[GGA-PBEsol] FrBa2F5 (I4/mmm): formation enthalpy = -3.43 eV atom⁻¹
[BLYP+D3(BJ)] Cd7S4TeSe2 (Cm) (remark: doubtful: it includes the strain energy of another functional's geometry): formation enthalpy = -0.66 eV atom⁻¹
[GGA-PBEsol] CoNi4 (Immm): formation enthalpy = 0.00 eV atom⁻¹
[LDA] Ga4AlP2As3 (R3m): formation enthalpy = -0.40 eV atom⁻¹
[LDA] InYO2 (P63/mmc): formation enthalpy = -1.87 eV atom⁻¹
[GGA-PBEsol] Mg3Ir2RhSn3 (P-62m): formation enthalpy = -0.40 eV atom⁻¹
[LDA] ordered Sn0.25Ge0.375Si0.375 (Pm): formation enthalpy = 0.08 eV atom⁻¹
[RPA@r²SCAN] TaNb2TiC4 (P3m1): formation enthalpy = -0.20 eV atom⁻¹
[r²SCAN+D3(BJ)] RbCsHgTe (F-43m): formation enthalpy = -0.92 eV atom⁻¹
[LDA] TiNb2AlC2 (P63/mmc) (remark: doubtful: it includes the strain energy of another functional's geometry): formation enthalpy = -0.72 eV atom⁻¹
[revTPSS] HfWGaC (P-3m1) (remark: doubtful: it includes the strain energy of another functional's geometry): formation enthalpy = -0.45 eV atom⁻¹
[r²SCAN+SOC] Ga3NP2 (C222) (remark: doubtful: it includes the strain energy of another functional's geometry): formation enthalpy = -0.38 eV atom⁻¹
[optB88-vdW] CaLaPt2As2 (P-3m1): formation enthalpy = -1.15 eV atom⁻¹
[PET-OMat-S (machine-learned potential)] SrCa3Ru4P4 (I4mm): formation enthalpy = -0.85 eV atom⁻¹
[r²SCAN+SOC] LaLiBi2 (P4/nmm): formation enthalpy = -0.89 eV atom⁻¹
[revTPSS] double perovskite Sr2AlTaO6 (Fm-3m): formation enthalpy = -3.13 eV atom⁻¹
[PET-OMAD-S (machine-learned potential)] CdZn3S3Te (Cm): formation enthalpy = -0.59 eV atom⁻¹
[GGA-PBEsol] CdZn2SeTe2 (P3m1): formation enthalpy = -0.41 eV atom⁻¹
[MS-B86bl] MgTiZr2C (P4/mmm): formation enthalpy = -0.36 eV atom⁻¹
[GGA-PBEsol] LiScPtSi (F-43m): formation enthalpy = -0.96 eV atom⁻¹
[GGA-PBEsol] CaAuZn2 (R3m): formation enthalpy = -0.39 eV atom⁻¹
[r²SCAN] Sn2Zn4SeTe5 (P3m1): formation enthalpy = -0.26 eV atom⁻¹
[vdW-DF3-opt2] Sr2AgAuCu2Si4 (C222): formation enthalpy = -0.39 eV atom⁻¹
[SCAN+rVV10] Rb2TeO4 (I-42m): formation enthalpy = -1.50 eV atom⁻¹
[r²SCAN] KNa2H2F (Amm2): formation enthalpy = -1.12 eV atom⁻¹
[GGA-PBEsol] MgAl2Te4 (I422): formation enthalpy = -0.39 eV atom⁻¹
[LDA] AuPt3 (Pmmm) (remark: doubtful: it includes the strain energy of another functional's geometry): formation enthalpy = 0.07 eV atom⁻¹
[LDA] Sn3S3Se2Te (R3): formation enthalpy = -0.35 eV atom⁻¹
[HSE] Y4Cu2LiAgC2 (I4/mmm): formation enthalpy = -0.14 eV atom⁻¹
[AM05] BaLaI5 (C2/c): formation enthalpy = -1.87 eV atom⁻¹
[r²SCAN+rVV10] Mg6SnO8 (Fm-3m): formation enthalpy = -2.75 eV atom⁻¹
[GGA-PBEsol] MnFeNi (Imm2) (remark: doubtful): formation enthalpy = -0.03 eV atom⁻¹